First-principles data

- loss of one H atom from adsorbed CH$_2$CH to the Mo(110) surface, leaving C$_2$H$_2$* and H*: harmonic transition-state theory on RPBE//rev-vdW-DF2 (remark: the saddle is mainly another motion than the bond's breaking) log10(k$_1$/s⁻¹), forward step, T = 200 °C 12.3, log10(k$_1$/s⁻¹), forward step, T = 300 °C 12.3, log10(k$_1$/s⁻¹), forward step, T = 400 °C 12.4, log10 k$_b$ (s⁻¹ per site, unit coverages) at 300 °C 2.3
- reaction Ru(dmpd)2* → Ru(CH3C(CH)CHC(CH2)CH3)(dmpd)* + H* on Ru(0001), dmpd: 2,4-dimethylpentadienyl: harmonic transition-state theory on r2SCAN+rVV10//rev-vdW-DF2 (remark: the same calculation in rev-vdW-DF2 missed its lab check on barriers; the barrier may be too low, as DFT didn't follow the whole path; no saddle, as the path falls straight to the products) log10(k$_1$/s⁻¹), forward step, T = 200 °C 13.0, log10(k$_1$/s⁻¹), forward step, T = 300 °C 13.1, log10(k$_1$/s⁻¹), forward step, T = 400 °C 13.1, log10 k$_b$ (s⁻¹ per site, unit coverages) at 300 °C -20.3, log₁₀ of the surface reaction probability per collision from the gas phase at 300 °C 0.0